DFT-r2SCAN gives Rh2CuGa (Fm-3m, #225) a density of 10.77 g/cm³, an energy above competing phases of 18 meV/atom, a cohesive energy of 4.81 eV/atom and a states at Fermi level of 0.80 per eV per atom.
Experimentally, LaN (Fm-3m) has a cohesive energy of 6.26 eV per atom. Experimentally, LaN (cubic, Fm-3m) has a density of 6.73 g/cm³ (298 K). DFT-r2SCAN predicts that lanthanum nitride (P3121, #152) has a density of 6.78 g/cm³ and a cohesive energy of 5.88 eV/atom.
r2SCAN+rVV10 predicts that Na2ScBr4F (P4/mmm, #123) has a density of 3.31 g/cm³ and a cohesive energy of 3.86 eV/atom.
DFT-r2SCAN predicts that Zr2Tl2C (P-3m1, #164) has a density of 10.04 g/cm³, a cohesive energy of 5.14 eV/atom and a states at Fermi level of 0.345 per eV per atom.